| Crystal | Space group | System | Functional | Remark | Result |
|---|---|---|---|---|---|
| reaction Rh(C2H4)2(acac)* → Rh(C2H4)(acac)* + C2H4* on Rh(111) precovered with 1.3 acac per nm² | - | 1.57 nm² cell, acac: acetylacetonate | r²SCAN+rVV10//rev-vdW-DF2 | the same calculation in rev-vdW-DF2 missed its lab check on clean surfaces' barriers; DFT didn't follow the whole path; the slab's lower magnetic state isn't used | barrier height from the adsorbed reactant to the transition state 0.71 eV; apparent activation energy relative to the gas-phase reactant -2.24 eV |
| non-crystalline Ga<sub>2</sub>O<sub>3</sub> | - | Ga atom (with a share of the trapped electrons; neighbours O at 1.87, 1.88 and 1.91 Å; nearest metal Ga at 2.50 Å; 1.5 Å from the defect) at an O vacancy (charge 0; the missing O was bonded to 3 Ga; nearest metals Ga at 1.5 Å, Ga at 1.6 Å, Ga at 2.1 Å, Ga at 3.2 Å and Ga at 3.4 Å) | r2SCAN | not checked against measurements; a learned potential made the glass; with the core hole its sign may differ | initial-state Ga 1s core-level binding energy shift relative to the Ga average in the defect-free film -0.12 eV; initial-state Ga 1s core-level binding energy shift relative to the same atom in the defect-free structure 0.20 eV |
| (0001)-oriented 4H-SiC with a single OH attached to every outermost silicon atom | - | C atom (in C6H18N3Ti; bonded to 3 H and N; one of 6 alike) of the adsorbed product of the step O-H* + Ti(NMe2)4 → O-Ti(NMe2)3* + HNMe2, coverage 1.02 per nm² | PBEsol ΔSCF on r²SCAN+rVV10 geometries | not checked against measurements; an idealized termination; the product may have lower forms | C 1s core-level shift vs. C bonded to 3 H and N in gas-phase Ti(NMe2)4, averaged over 8 such atoms -0.38 eV |
| zinc-blende GaAs | F-43m | Ga on As's site, net spin 1 μB at charge -1 and 0 μB at charge -2 | HSE06 | from an extrapolated curve; such barriers missed their lab check, and real ones can be far lower | E<sub>b</sub>,p (classical, CC diagram, q = -2 before capture) 0.59 eV |
| (101)-oriented alpha-cristobalite SiO<sub>2</sub> with 4.9 Q3 Si-OH surface sites per nm² | - | band of the bend of OH bonded to Si (the lower in wavenumber of 2 such; one mode per cell) at the reacting site after the step Mg-O-H* + Hf(NMe2)4 → Mg-O-Hf(NMe2)3* + HNMe2 (earlier: MgCp2 binds at O-H and loses Cp as CpH, then H2O replaces the grafted group's Cp with OH, releasing CpH), 1.6 nm² cell | PBEsol | such values missed their lab check in r2SCAN+rVV10; the product may have lower forms | wave number (harmonic) 1027 cm-1 |
| substitutional Zr at the Al site of the Σ5 (310)[001] symmetric tilt grain boundary in CsCl-type RhAl | - | one solute atom per 0.84 nm² | PBEsol | not checked against measurements | free-surface minus interface segregation energy per solute atom (Rice-Wang, negative = embrittling), with the solute at its as-cleaved surface site 0.20 eV |
| amorphous indium-gallium oxide (1:5 In:Ga) | - | O atom (bonded to 1 In and 2 Ga; 3.25 Å from the defect) at interstitial H (charge -1; as H on metal; nearest metals Ga at 1.5 Å, In at 2.3 Å, Ga at 2.3 Å, Ga at 3.5 Å and Ga at 3.5 Å) | r2SCAN | not checked against measurements; a learned potential made the glass; usually not the lowest form at this charge; includes a lasting rearrangement of the glass; without the cell's charged background, about 0.2 eV higher per unit of positive charge; with the core hole its sign may differ | initial-state O 1s core-level binding energy shift relative to the O average in the defect-free film -0.23 eV; initial-state O 1s core-level binding energy shift relative to the same atom in the defect-free structure -0.05 eV |
| monoclinic hafnium dioxide | - | Al on the Hf site next to Al on the Hf site, net spin 0 μB at charge 0 and 1 μB at charge -1, in a metastable form at charge -1 | HSE06 | a lower electronic state was found; one charge is never the lowest (negative U); such values missed their lab check | reorganisation energy λ for q = 0, starting at the q = -1 equilibrium geometry 3.00 eV; Huang–Rhys factor on the q = 0 potential energy surface, starting from the q = -1 structure 49; 1D effective phonon energy ħΩ, charge 0, 0/-1 CCD 60 meV; 1D effective phonon energy ħΩ, charge -1, 0/-1 CCD 31 meV |
| product-side complex in the gas-phase protolytic ligand exchange Hf(CH<sub>3</sub>O)<sub>4</sub> + HBr → Hf(CH<sub>3</sub>O)<sub>3</sub>Br + CH<sub>3</sub>OH | - | singlet | ωB97M-V//ωB97X-D3(BJ) | not checked against measurements | ΔH(298 K) relative to separated reactants -99.4 kJ mol⁻¹ |
| orthorhombic Hf<sub>0.5</sub>Zr<sub>0.5</sub>O<sub>2</sub>(100)/amorphous SiO<sub>2</sub> stack | - | O atom (bonded to 2 Si at 1.65 to 1.86 Å, 1 La at 2.46 Å and 1 Hf at 2.58 Å; bonded to the added La; 0.5 Å into the amorphous SiO2 from the interface) at an O vacancy with 2 La in place of Hf and Zr beside it (charge -2; 0.8 Å into the orthorhombic Hf0.5Zr0.5O2 from the interface) in a stack | PBEsol ΔSCF on HSE06 geometries | atoms' shifts narrowly missed their lab check; one small model of the interface; the alloy is an ordered stand-in | O 1s BE shift vs. the same atom without the defect -1.59 eV; initial-state O 1s binding energy shift relative to the same atom in the defect-free structure -1.28 eV; ΔE<sub>B</sub>^final(O 1s), screening term only, vs. the same atom without the defect -0.31 eV |
| HfZrO<sub>4</sub> (hafnium zirconate) | #7 | La on the Hf site next to Y on the Hf site, polar orthorhombic phase, Hf and Zr in alternate (001) planes, charge -1, spin 1/2, about C1 symmetry, nucleus: Zr with 7 O at 2.03 to 2.28 Å, 2.07 Å from the atom with the most spin | PBEsol on HSE06 geometries | this charge is never the stable one | C<sub>Q</sub>(⁹¹Zr) -16.4 MHz; N↑ − N↓ in the atom's Voronoi cell -0.009 electrons |
| amorphous gallium-zinc oxide (5:1 Ga:Zn) | - | O atom (neighbours Ga at 1.83 Å (which has 4 O), Ga at 1.83 Å (4 O), Ga at 1.98 Å (5 O)), defect-free, quenched sample 7 | r2SCAN | not checked against measurements; a learned potential made the glass | initial-state O 1s core-level binding energy shift relative to the O average in the defect-free film 0.30 eV |
| V<sub>2</sub>AlC (vanadium aluminium carbide) | #194 | N interstitial migration, at the highest saddle for diffusion within the (001) plane, N next to 2 Al and 1 V | r2SCAN | rough, from a coarse k-mesh | defect relaxation volume 5.6 Å3 |
| Ti(CH<sub>3</sub>)Cl<sub>3</sub>* + H* → Ti(CH<sub>3</sub>)Cl<sub>2</sub>* + HCl* on Si-terminated C54-TiSi<sub>2</sub>(111) at a precoverage of 17.6 H/nm² | - | 1.36 nm² cell | rev-vdW-DF2 | this method missed its lab check on clean surfaces' barriers; the layer has a lower arrangement that the search missed; the barrier may be far too high, as the path may not begin at the reactant's lowest pose; the surface itself rearranges; the layer rearranges into a higher form than its reference, and a lower one may exist; the search may have missed a lower arrangement of the layer; may include a further rebuilding of the surface | change in apparent activation energy relative to the clean surface, both measured from the gas phase 1.96 eV |
| WS<sub>2</sub> multilayer of 6 layers stacked AbA/CaC/BcB/CaC/AbA/BcB from the bottom up | - | sites lettered from the bottom, anions in capitals | HSE06 on r²SCAN+rVV10 geometries | not checked against measurements | calculated energy gap 1.65 eV |
| amorphous multicomponent oxide with In, Ga and Zn cations in a mole ratio of 2:3:1 | - | O atom (bonded to 3 In and 1 Ga; 2.87 Å from the defect) at an O vacancy (charge +2; the missing O was bonded to 1 In and 2 Ga; nearest metals Ga at 2.4 Å, In at 2.5 Å, Ga at 3.4 Å, In at 3.4 Å and Ga at 3.4 Å) | LAK on r²SCAN geometries | such values missed their lab check; a learned potential made the glass; includes a lasting rearrangement of the glass | ¹⁷O QCC (C_Q) 3.27 MHz |
| amorphous multicomponent oxide with In, Ga and Zn cations in a mole ratio of 2:1:2 | - | O atom (bonded to 1 In and 3 Zn; 2.95 Å from the defect) at interstitial H (charge -1; as H on metal; nearest metals Zn at 1.7 Å, Zn at 1.7 Å, In at 3.2 Å, In at 3.2 Å and Zn at 3.5 Å) | r2SCAN | such values missed their lab check; a learned potential made the glass; usually not the lowest form at this charge | ¹⁷O QCC (C_Q) 2.22 MHz; electric-field-gradient (EFG) asymmetry η 0.25 |
| Ge–O bond scission in GeH(SiH<sub>3</sub>)<sub>2</sub>-OH, a molecular model of SiGe, via acidic hydrolysis with H<sub>3</sub>O⁺ in water | - | 3 further explicit waters, etchant at 1 mol/L, associative path | r²SCAN-D4/SMD//B3LYP-D4 | this method missed its lab check | Gibbs free energy of the reactant complex relative to the separated reactants at 25 °C 20.0 kJ mol⁻¹; Gibbs free energy of the intermediate (adduct) relative to the separated reactants at 25 °C 28.3 kJ mol⁻¹; Gibbs free energy ΔG at 25 °C of the second transition state, in which the Ge–O bond breaks and H is transferred, referenced to infinitely separated reactants 25.2 kJ mol⁻¹; relative free energy of the product complex (PC) at 25 °C, with the sum of the isolated reactants set to zero 20.2 kJ mol⁻¹ |
| reaction RuCl2(CO)3* → RuCl2(CO)2* + CO* on Ru/Si-terminated CsCl-type RuSi(110) precovered with 10.3 H per nm² | - | 0.97 nm² cell | optB88-vdW//rev-vdW-DF2 | the same calculation in rev-vdW-DF2 missed its lab check on clean surfaces' barriers | barrier height from the adsorbed reactant to the transition state 0.36 eV; apparent activation energy relative to the gas-phase reactant -1.56 eV; change in apparent activation energy relative to the clean surface, both measured from the gas phase 1.09 eV |
| tetragonal (P42/nmc) HfO2 with La on 6.25% of the cation sites and P on 6.25% of the cation sites | - | stress-free, one quasi-random Hf28La2P2O64 cell | HSE06 on r²SCAN+rVV10 geometries | not checked against measurements; the polar phase is strongly distorted; the tetragonal cell is distorted, and is tetragonal only on average | HOMO offset relative to the polar orthorhombic Pca2_1 phase, with levels aligned at the anions -0.10 eV; CBM relative to the polar Pca21 phase's CBM, anion-aligned 0.17 eV |
| SiHF bound to the Si-terminated (210) face of HfSi (unit cell with b < c < a) | - | - | optB88-vdW//rev-vdW-DF2 | the same calculation in rev-vdW-DF2 missed its lab check | formation energy E<sub>f</sub> with respect to gaseous HF, SiH<sub>4</sub> and H<sub>2</sub> -1.78 eV |
| CH<sub>3</sub>CH<sub>2</sub>I(ads) → CH<sub>2</sub>CH<sub>2</sub>I(ads) + H(ads) on Ir(111) at a CH<sub>2</sub>CHCH<sub>2</sub> precoverage of 2.9 nm⁻² | - | 1.03 nm² cell | harmonic transition-state theory on r²SCAN+rVV10//rev-vdW-DF2 | the same calculation in rev-vdW-DF2 missed its lab check on clean surfaces' barriers; the layer rearranges into a higher form than its reference, and a lower one may exist; further bonds break past the saddle | log₁₀ of the forward rate constant k<sub>f</sub> (s⁻¹) at 200 °C 10.2; log₁₀ of the forward rate constant k<sub>f</sub> (s⁻¹) at 300 °C 10.7; log₁₀ of the forward rate constant k<sub>f</sub> (s⁻¹) at 400 °C 11.0; log10 of the reverse rate constant in s⁻¹ at 300 °C, per site at unit coverages 10.0 |
| amorphous Ga-Zn oxide (Ga:Zn = 1:5) | - | O atom (bonded to 3 Zn; 2.36 Å from the defect) at interstitial H (charge -1; as a hydroxyl; nearest metals Ga at 2.4 Å, Zn at 2.6 Å, Zn at 2.7 Å, Zn at 2.8 Å and Zn at 2.8 Å) | LAK on r²SCAN geometries | such values missed their lab check; a learned potential made the glass; metals trap two of the electrons, and in HSE06 such forms are almost never as stable as charge +1; includes a lasting rearrangement of the glass | ¹⁷O QCC (C_Q) 4.28 MHz |
| Mn_6 supported on CH<sub>3</sub>-passivated Si(111), every top-layer Si atom capped by a single CH<sub>3</sub> | - | lowest flat-lying form | r²SCAN+rVV10 | may include a change of the surface itself; its magnetic state differs between methods; the flat form isn't level | shortest Mn-Mn distance in the cluster 2.47 Å; min. distance to a surface hydrogen atom 2.61 Å; q<sub>B</sub>(cluster) 0.24 e; sum of the Hirshfeld spin moments of the cluster atoms 19.7 μB; metal–support adhesion energy of the whole cluster, with the free cluster held in its adsorbed shape (positive if bound) 0.71 eV |
| wurtzite ZnO | P63mc | N on O's site next to S on O's site, charge 0, spin 1/2, about Cs symmetry, nucleus: S with 4 Zn at 2.25 to 2.29 Å, part of the defect, 3.15 Å from the atom with the most spin | r²SCAN on HSE06 geometries | - | ³³S quadrupolar coupling constant C<sub>Q</sub> -6.65 MHz; N↑ − N↓ in the atom's Voronoi cell 0.113 electrons |
| rock-salt magnesium monoxide | - | O interstitial, charge 0, D3d symmetry | RPBE at r²SCAN's lattice | - | length of the defect's O-O bond 1.429 Å |
| aqueous cleavage of the Si-As bond of SiH2(OH)-AsH2 (a cluster model of arsenic-doped silicon) by acid hydrolysis with H3O⁺ | - | 3 further explicit waters, etchant at 1 mol/L, associative path | LC-ωPBE-D3(BJ)/SMD//B3LYP-D4 | this method missed its lab check; the vibrations don't confirm a saddle; probably too high, as the hydronium must stay beside the bond | Gibbs free energy of TS3 (Si-As bond cleavage and H transfer) relative to the separated reactants at 25 °C 40.6 kJ mol⁻¹ |
| amorphous indium-zinc oxide (2:1 In:Zn) | - | In atom (bonded to 4 O; 3.09 Å from the defect) at interstitial H (charge -1; as a hydroxyl; nearest metals Zn at 2.4 Å, Zn at 2.5 Å, Zn at 2.5 Å, Zn at 2.6 Å and In at 3.0 Å) | LAK on r²SCAN geometries | such values missed their lab check, which had only other elements; a learned potential made the glass; it may ionize in a larger cell; metals trap two of the electrons, and in HSE06 such forms are almost never as stable as charge +1 | nuclear quadrupole interaction constant C_Q(¹¹⁵In) -253 MHz |
| rhombohedral perovskite lanthanum aluminum oxide | - | Hf on the Al site next to Si on the Al site, charge +2, atom: Hf with 6 O at 2.01 to 2.06 Å, part of the defect | HSE06 ΔSCF on r²SCAN geometries | such values missed their lab check, which had only other elements; the frozen core may make Hf's shifts 10 to 20% too large | Hf 4f core-level shift with respect to Hf_Al in the +1 charge state 0.22 eV |
| ZrSi<sub>2</sub> (zirconium disilicide) | #63 | freestanding [001]-oriented nanowire, 0.59 nm in diameter,, 6 atoms per repeat, as Zr2Si4 | r2SCAN | magnetic here, unlike the bulk, perhaps spuriously | maximum magnetic moment per atomic site 0.44 μB; minimum local magnetic moment (negative if antiparallel to the largest) 0.00 μB; sum of local magnetic moments per 6-atom cell 0.88 μB |
| zircon-type hafnium(IV) silicate | - | La on the Hf site next to La on the Hf site, charge -1, spin 1/2, about C2h symmetry, nucleus: O with 1 Si at 1.62 Å and 2 Hf at 2.06 to 2.33 Å, 6.27 Å from the atom with the most spin, mean of 2 alike | HSE06 | - | ¹⁷O A-tensor eigenvalue of smallest magnitude 0.48 MHz; intermediate-magnitude principal value of the ¹⁷O hyperfine tensor 0.57 MHz; ¹⁷O principal hyperfine coupling constant (largest in magnitude) -9.47 MHz; core contribution to the ¹⁷O Fermi contact term 2.79 MHz |
| the gas-phase ligand exchange Ir(acac)(CO)2 + Zn(C2H5)2 → Ir(C2H5)(CO)2 + Zn(C2H5)(acac) | - | acac: acetylacetonate | PBE0-D3(BJ) on a saddle from the learned potential OrbMol-v2 | not checked against measurements; DFT didn't confirm this saddle | singlet transition-state energy without ZPE relative to the free reactants -18.8 kJ mol⁻¹ |